scalar-relativistic r2SCAN predicts that an isolated Kr⁰–Re⁰ atom pair (lowest-energy electronic state found) has a HOMO eigenvalue at an interatomic distance of 1.4 Å of -4.59 eV, a HOMO eigenvalue at an interatomic distance of 1.5 Å of -4.15 eV, a HOMO eigenvalue at an interatomic distance of 1.6 Å of -3.76 eV, a HOMO eigenvalue at an interatomic distance of 1.8 Å of -3.30 eV, a HOMO eigenvalue at an interatomic distance of 2 Å of -3.75 eV and a HOMO eigenvalue at an interatomic distance of 2.2 Å of -4.28 eV. scalar-relativistic r2SCAN predicts that an isolated pair of neutral He and Rb atoms (lowest electronic state found) has a HOMO eigenvalue at an interatomic distance of 1.3 Å of -2.45 eV, a HOMO eigenvalue at an interatomic distance of 1.4 Å of -2.40 eV, a HOMO eigenvalue at an interatomic distance of 1.5 Å of -2.36 eV, a HOMO eigenvalue at an interatomic distance of 1.6 Å of -2.34 eV, a HOMO eigenvalue at an interatomic distance of 1.8 Å of -2.31 eV and a HOMO eigenvalue at an interatomic distance of 2 Å of -2.31 eV. scalar-relativistic r2SCAN gives an isolated Cl⁰–Ge⁰ atom pair (lowest-energy electronic state found) a HOMO eigenvalue at an interatomic distance of 0.5 Å of -1.84 eV, a HOMO eigenvalue at an interatomic distance of 0.6 Å of -3.06 eV, a HOMO eigenvalue at an interatomic distance of 0.7 Å of -2.48 eV, a HOMO eigenvalue at an interatomic distance of 0.8 Å of -2.39 eV, a HOMO eigenvalue at an interatomic distance of 0.9 Å of -2.41 eV and a HOMO eigenvalue at an interatomic distance of 1 Å of -2.46 eV. scalar-relativistic r2SCAN gives an isolated Al⁰–Sn⁰ atom pair (lowest-energy electronic state found) a HOMO eigenvalue at an interatomic distance of 0.2 Å of -3.72 eV, a HOMO eigenvalue at an interatomic distance of 0.25 Å of -4.01 eV, a HOMO eigenvalue at an interatomic distance of 0.3 Å of -5.38 eV, a HOMO eigenvalue at an interatomic distance of 0.35 Å of -3.51 eV, a HOMO eigenvalue at an interatomic distance of 0.45 Å of -1.59 eV and a HOMO eigenvalue at an interatomic distance of 0.5 Å of -1.80 eV. scalar-relativistic r2SCAN predicts that an isolated Cl⁰–V⁰ atom pair (lowest-energy electronic state found) has a HOMO eigenvalue at an interatomic distance of 1.8 Å of -3.88 eV and a HOMO eigenvalue at an interatomic distance of 2 Å of -4.22 eV. scalar-relativistic r2SCAN gives an isolated H⁰–Kr⁰ atom pair (lowest-energy electronic state found) a HOMO eigenvalue at an interatomic distance of 0.05 Å of -2.46 eV, a HOMO eigenvalue at an interatomic distance of 0.07 Å of -2.46 eV, a HOMO eigenvalue at an interatomic distance of 0.1 Å of -2.46 eV, a HOMO eigenvalue at an interatomic distance of 0.125 Å of -2.46 eV, a HOMO eigenvalue at an interatomic distance of 0.15 Å of -2.46 eV and a HOMO eigenvalue at an interatomic distance of 0.2 Å of -2.46 eV. scalar-relativistic r2SCAN gives an isolated Cr⁰–As⁰ atom pair (lowest-energy electronic state found) a HOMO eigenvalue at an interatomic distance of 0.6 Å of -4.40 eV, a HOMO eigenvalue at an interatomic distance of 0.7 Å of -4.14 eV, a HOMO eigenvalue at an interatomic distance of 0.8 Å of -3.80 eV, a HOMO eigenvalue at an interatomic distance of 0.9 Å of -3.70 eV, a HOMO eigenvalue at an interatomic distance of 1 Å of -3.79 eV and a HOMO eigenvalue at an interatomic distance of 1.1 Å of -3.64 eV. scalar-relativistic r2SCAN gives an isolated pair of neutral Nb and Hg atoms (lowest electronic state found) a HOMO eigenvalue at an interatomic distance of 0.8 Å of -3.72 eV, a HOMO eigenvalue at an interatomic distance of 0.9 Å of -3.92 eV, a HOMO eigenvalue at an interatomic distance of 1 Å of -3.99 eV, a HOMO eigenvalue at an interatomic distance of 1.1 Å of -4.14 eV, a HOMO eigenvalue at an interatomic distance of 1.2 Å of -4.30 eV and a HOMO eigenvalue at an interatomic distance of 1.3 Å of -4.43 eV. scalar-relativistic r2SCAN predicts that an isolated Ne⁰–Se⁰ atom pair (lowest-energy electronic state found) has a HOMO eigenvalue at an interatomic distance of 0.45 Å of -5.39 eV, a HOMO eigenvalue at an interatomic distance of 0.5 Å of -5.07 eV, a HOMO eigenvalue at an interatomic distance of 0.6 Å of -4.90 eV, a HOMO eigenvalue at an interatomic distance of 0.7 Å of -5.52 eV, a HOMO eigenvalue at an interatomic distance of 0.8 Å of -5.04 eV and a HOMO eigenvalue at an interatomic distance of 0.9 Å of -4.88 eV. scalar-relativistic r2SCAN predicts that an isolated Zn⁰–W⁰ atom pair (lowest-energy electronic state found) has a HOMO eigenvalue at an interatomic distance of 2.4 Å of -4.37 eV. scalar-relativistic r2SCAN gives an isolated O⁰–Rh⁰ atom pair (lowest-energy electronic state found) a HOMO eigenvalue at an interatomic distance of 1 Å of -4.05 eV, a HOMO eigenvalue at an interatomic distance of 1.1 Å of -4.15 eV, a HOMO eigenvalue at an interatomic distance of 1.2 Å of -4.48 eV, a HOMO eigenvalue at an interatomic distance of 1.3 Å of -4.92 eV, a HOMO eigenvalue at an interatomic distance of 1.4 Å of -5.36 eV and a HOMO eigenvalue at an interatomic distance of 1.5 Å of -5.52 eV. scalar-relativistic r2SCAN gives an isolated pair of neutral Fe and Pd atoms (lowest electronic state found) a HOMO eigenvalue at an interatomic distance of 0.3 Å of -4.73 eV, a HOMO eigenvalue at an interatomic distance of 0.35 Å of -4.30 eV, a HOMO eigenvalue at an interatomic distance of 0.4 Å of -4.87 eV, a HOMO eigenvalue at an interatomic distance of 0.45 Å of -4.72 eV, a HOMO eigenvalue at an interatomic distance of 0.5 Å of -4.19 eV and a HOMO eigenvalue at an interatomic distance of 0.6 Å of -4.42 eV. scalar-relativistic r2SCAN predicts that an isolated K⁰–Sc⁰ atom pair (lowest-energy electronic state found) has a HOMO eigenvalue at an interatomic distance of 0.2 Å of -5.51 eV, a HOMO eigenvalue at an interatomic distance of 0.25 Å of -3.78 eV, a HOMO eigenvalue at an interatomic distance of 0.3 Å of -3.99 eV, a HOMO eigenvalue at an interatomic distance of 0.35 Å of -3.83 eV, a HOMO eigenvalue at an interatomic distance of 0.4 Å of -3.29 eV and a HOMO eigenvalue at an interatomic distance of 0.45 Å of -3.94 eV. scalar-relativistic r2SCAN gives an isolated Cr⁰–Zr⁰ atom pair (lowest-energy electronic state found) a HOMO eigenvalue at an interatomic distance of 0.25 Å of -5.15 eV, a HOMO eigenvalue at an interatomic distance of 0.3 Å of -5.49 eV, a HOMO eigenvalue at an interatomic distance of 0.35 Å of -5.42 eV, a HOMO eigenvalue at an interatomic distance of 0.4 Å of -4.39 eV, a HOMO eigenvalue at an interatomic distance of 0.45 Å of -5.02 eV and a HOMO eigenvalue at an interatomic distance of 0.5 Å of -3.90 eV. scalar-relativistic r2SCAN gives an isolated Ni⁰–Te⁰ atom pair (lowest-energy electronic state found) a HOMO eigenvalue at an interatomic distance of 1.3 Å of -5.27 eV, a HOMO eigenvalue at an interatomic distance of 1.4 Å of -5.68 eV, a HOMO eigenvalue at an interatomic distance of 1.5 Å of -5.64 eV, a HOMO eigenvalue at an interatomic distance of 1.6 Å of -5.56 eV, a HOMO eigenvalue at an interatomic distance of 1.8 Å of -5.42 eV and a HOMO eigenvalue at an interatomic distance of 2 Å of -5.24 eV. scalar-relativistic r2SCAN gives an isolated O⁰–Sb⁰ atom pair (lowest-energy electronic state found) a HOMO eigenvalue at an interatomic distance of 1.1 Å of -3.62 eV, a HOMO eigenvalue at an interatomic distance of 1.2 Å of -3.63 eV, a HOMO eigenvalue at an interatomic distance of 1.3 Å of -3.76 eV, a HOMO eigenvalue at an interatomic distance of 1.4 Å of -3.94 eV, a HOMO eigenvalue at an interatomic distance of 1.5 Å of -4.16 eV and a HOMO eigenvalue at an interatomic distance of 1.6 Å of -4.39 eV. scalar-relativistic r2SCAN predicts that an isolated F⁰–Ca⁰ atom pair (lowest-energy electronic state found) has a HOMO eigenvalue at an interatomic distance of 1.5 Å of -3.06 eV and a HOMO eigenvalue at an interatomic distance of 1.6 Å of -3.21 eV. scalar-relativistic r2SCAN gives an isolated Xe⁰–Hg⁰ atom pair (lowest-energy electronic state found) a HOMO eigenvalue at an interatomic distance of 0.9 Å of -3.00 eV, a HOMO eigenvalue at an interatomic distance of 1 Å of -2.99 eV, a HOMO eigenvalue at an interatomic distance of 1.1 Å of -3.14 eV, a HOMO eigenvalue at an interatomic distance of 1.2 Å of -3.30 eV, a HOMO eigenvalue at an interatomic distance of 1.3 Å of -3.44 eV and a HOMO eigenvalue at an interatomic distance of 1.4 Å of -3.54 eV. scalar-relativistic r2SCAN predicts that an isolated Tc⁰–Sn⁰ atom pair (lowest-energy electronic state found) has a HOMO eigenvalue at an interatomic distance of 1.4 Å of -3.90 eV, a HOMO eigenvalue at an interatomic distance of 1.5 Å of -3.88 eV, a HOMO eigenvalue at an interatomic distance of 1.6 Å of -4.11 eV, a HOMO eigenvalue at an interatomic distance of 1.8 Å of -3.96 eV, a HOMO eigenvalue at an interatomic distance of 2 Å of -4.38 eV and a HOMO eigenvalue at an interatomic distance of 2.2 Å of -4.64 eV.